DFT results

We ran DFT-r2SCAN on a neutral Nb vacancy in ZrNbMn4 (F-43m) (24-atom cell, from the pure elements) and found that its formation energy is 3.81 eV.
When a neutral vacant aluminum site (Vac_Al) (7-fold site) in monoclinic calcium aluminum silicide Ca₂Al₃Si₄ (P2₁) (36-atom cell, from the pure elements) is calculated with DFT-r2SCAN (remark: doubtful), the formation energy is -0.27 eV.
We ran vdW-DF2 on a neutral S vacancy (site 4 of 8) in HfSnS4 (P3m1) (48-atom cell, from the pure elements) (remark: doubtful: it includes the strain energy of another functional's geometry) and found that its formation energy is 0.99 eV.
When a neutral Mg vacancy in Mg6SiO8 (Fm-3m) (60-atom cell, from the pure elements) is calculated with DFT (LDA) (remark: doubtful: it includes the strain energy of another functional's geometry), the formation energy is 9.17 eV.